Calculated properties

| crystal | space group | case | method | DOS spin polarization near E_F [%] | total spin moment m_s of the cell [Bohr magnetons] | maximum site-projected spin moment [Bohr magnetons] |
|---|---|---|---|---|---|---|
| cubic InFeF₃ | Pm3̄m, no. 221 | Rh_Fe defect, 1 of 7 replaced | r2SCAN | -99.99 | 27 | 3.673 |